{"formula": "Sr3SnAs4", "sg": "Pnma, orthorhombic", "case": "silicon dopant on an arsenic site, 8d: 0.13, 0.53, 0.96", "xc": "r2SCAN+rVV10 with HSE06 band edges", "E_ZPL (electron capture, initial charge 0) [eV]": 0.84, "lattice relaxation energy for electron capture by the 0 charge state [eV]": 0.22, "average phonon energy for electron capture in charge state 0 [meV]": 22, "Huang–Rhys factor S (lower bound, electron capture, q = 0)": 10.1, "classical electron capture barrier for charge state 0 [eV]": 0.44, "photoluminescence peak energy for radiative recombination of a conduction-band electron with the defect in charge state 0 [eV]": 0.62}
{"formula": "wurtzite AlN", "case": "complex of a lithium dopant on an aluminum site and a calcium dopant on an aluminum site", "xc": "DFT-HSE06", "remark": "the host may rearrange around Ca_Al–Li_Al(+2)", "net spin magnetic moment ms at defect charge +2 [μ_B]": 3}
{"formula": "monoclinic HfO2", "sg": "P21/c", "case": "Ca on Hf's site next to Y on Hf's site", "xc": "DFT-HSE06", "remark": "the host may rearrange around Ca_Hf–Y_Hf(-1)", "metastable trap level Et − Ev (1−/2−) [eV]": 2.08, "metastable trap depth Ec − Et (1−/2−) [eV]": 3.60}
{"formula": "In4AsP3", "sg": "Amm2, orthorhombic", "case": "phosphorus vacancy, 4d position, fractional coordinates 0, 0.25, 0.62, optimal growth conditions for forming this defect", "xc": "r2SCAN+rVV10 with HSE06 band edges", "remark": "further charges may be stable", "formation energy in the -3 charge state with the Fermi level at the valence band maximum [eV]": 5.93}
{"formula": "(11-23) huntite-type LaFe3(BO3)4 surface", "case": "outermost layer 3 O, subsurface B, from the bulk band edges", "xc": "DFT-HSE06", "E_vac − E_CBM [eV]": 3.79}
{"formula": "SiP2O7", "sg": "P63/m", "case": "Cl on O's site, site 12i at 0.06 0.33 0.09, in the growth that favours it most", "xc": "r2SCAN with HSE06 band edges", "midgap formation energy [eV]": 2.54}
{"formula": "Cu2Ga2Se3S", "sg": "C2, monoclinic", "case": "copper vacancy", "xc": "DD-RSH-CAM", "trap level Et − Ev (0/1−) [eV]": 0.05, "trap depth Ec − Et (0/1−) [eV]": 2.03}
{"formula": "(001) ScPd5S surface", "sg": "P4/mmm, tetragonal", "case": "outermost layer half a layer of S, subsurface 2 Pd", "xc": "DFT-r2SCAN", "direction-averaged surface stress (tensile positive) [N/m]": 1.7}